At the EV93 level, MgPb3S4 [P3m1] shows a one-third of the trace of the high-frequency dielectric tensor of 5.654 and a zero-frequency electronic refractive index (directional average) of 2.378. At the PBEsol level, Na4AuBr2Cl [P2/m] shows a one-third of the trace of the high-frequency dielectric tensor of 3.560 and a zero-frequency electronic refractive index (directional average) of 1.887. At the PBEsol level, SrSnSe2 [R-3m] (remark: doubtful) shows a one-third of the trace of the high-frequency dielectric tensor of 9.543 and a zero-frequency electronic refractive index (directional average) of 3.089. At the PBEsol level, HfSiS4 [I41/amd] shows a one-third of the trace of the high-frequency dielectric tensor of 8.806, a zero-frequency electronic refractive index (directional average) of 2.967 and an optical birefringence (extraordinary minus ordinary) of 0.272. According to PBEsol, Rb2CaMgBi2 [P-4m2] (remark: doubtful) has a one-third of the trace of the high-frequency dielectric tensor of 8.461 and a zero-frequency electronic refractive index (directional average) of 2.909. At the N12 level, Cs2MgZnAg2Se4 [C222] shows a one-third of the trace of the high-frequency dielectric tensor of 5.030 and a zero-frequency electronic refractive index (directional average) of 2.243. At the r2SCAN+D3(BJ)-ATM level, Sc2In2AlN5 [R3m] (at 8 GPa) shows a one-third of the trace of the high-frequency dielectric tensor of 7.472, a zero-frequency electronic refractive index (directional average) of 2.733 and an optical birefringence (extraordinary minus ordinary) of -0.034. According to r2SCAN+D3(BJ), Zn4InGaO7 [P63/mmc] (-3.6% biaxial strain in the (11-20) plane, other dimensions held) has a one-third of the trace of the high-frequency dielectric tensor of 4.016 and a zero-frequency electronic refractive index (directional average) of 2.004. At the r2SCAN+D3(BJ) level, La4SeS3F4 [Fmm2] shows a one-third of the trace of the high-frequency dielectric tensor of 5.374 and a zero-frequency electronic refractive index (directional average) of 2.318. According to r²SCAN, La2S2Po [C2/m] has a one-third of the trace of the high-frequency dielectric tensor of 7.129 and a zero-frequency electronic refractive index (directional average) of 2.670. At the PBEsol level, CdHgIn2F10 [P-1] (on the lattice of ZnHgIn2F10) shows a one-third of the trace of the high-frequency dielectric tensor of 2.692 and a zero-frequency electronic refractive index (directional average) of 1.641. According to AK13, strontium thioaluminate [I422] has a one-third of the trace of the high-frequency dielectric tensor of 3.750, a zero-frequency electronic refractive index (directional average) of 1.936 and an optical birefringence (extraordinary minus ordinary) of 0.112. According to r²SCAN, Sr3Ti2SnO9 [P-3m1] (-3.6% uniaxial strain along [11-20]) has a one-third of the trace of the high-frequency dielectric tensor of 4.819 and a zero-frequency electronic refractive index (directional average) of 2.195. According to PBEsol, Ba2La2Ag2SeS5 [Cm] (on the lattice of Sr2La2Ag2SeS5) (remark: doubtful) has a one-third of the trace of the high-frequency dielectric tensor of 7.437 and a zero-frequency electronic refractive index (directional average) of 2.727. According to PBEsol, NaAcPb2Se4 [I4/mmm] (remark: doubtful) has a one-third of the trace of the high-frequency dielectric tensor of 12.94 and a zero-frequency electronic refractive index (directional average) of 3.597. According to PBEsol, chalcopyrite-type zinc silicon phosphide (-2% uniaxial strain along [110]) (remark: doubtful) has a one-third of the trace of the high-frequency dielectric tensor of 10.87 and a zero-frequency electronic refractive index (directional average) of 3.296. In experiments on unstrained ZnSiP2 (I-42d), the electronic permittivity is 9.68 (along c, 300 K, infrared reflectivity) and the refractive index is 3.31 (at 600 nm, in the basal plane, 300 K). According to PBEsol, CsRbLi2I4 [Imm2] (-1% biaxial strain in the (100) plane) has a one-third of the trace of the high-frequency dielectric tensor of 3.240 and a zero-frequency electronic refractive index (directional average) of 1.800. At the r2SCAN+D3(BJ) level, YSi2TaSe8 [I-4m2] (remark: doubtful) shows a one-third of the trace of the high-frequency dielectric tensor of 10.86 and a zero-frequency electronic refractive index (directional average) of 3.296. According to SG4, rock-salt PbTe [Fm-3m] (+3.6% uniaxial strain along [111], other dimensions held) (remark: doubtful) has a one-third of the trace of the high-frequency dielectric tensor of 28.72 and a zero-frequency electronic refractive index (directional average) of 5.359. Experiment gives unstrained PbTe (Fm-3m) a refractive index of 5.48 (at 18520 nm). Experiment gives unstrained PbTe (cubic, Fm-3m) an electronic permittivity of 33. According to PBEsol, SrCaTi2N4 [P4mm] (remark: doubtful) has a one-third of the trace of the high-frequency dielectric tensor of 8.922 and a zero-frequency electronic refractive index (directional average) of 2.987. According to PBEsol, BaAg2SiS4 [I222] (remark: doubtful) has a one-third of the trace of the high-frequency dielectric tensor of 6.734 and a zero-frequency electronic refractive index (directional average) of 2.595. At the PBEsol level, SrCaC2O6 [R-3] shows a one-third of the trace of the high-frequency dielectric tensor of 2.739, a zero-frequency electronic refractive index (directional average) of 1.655 and an optical birefringence (extraordinary minus ordinary) of -0.185. At the SG4 level, BaTa2As2O11 [R-3m] shows a one-third of the trace of the high-frequency dielectric tensor of 3.885, a zero-frequency electronic refractive index (directional average) of 1.971 and an optical birefringence (extraordinary minus ordinary) of -0.106. According to HLE16, lead metatantalate [P4/mmm] (+1.5% uniaxial strain along [001]) has a one-third of the trace of the high-frequency dielectric tensor of 5.895, a zero-frequency electronic refractive index (directional average) of 2.428 and an optical birefringence (extraordinary minus ordinary) of -0.042.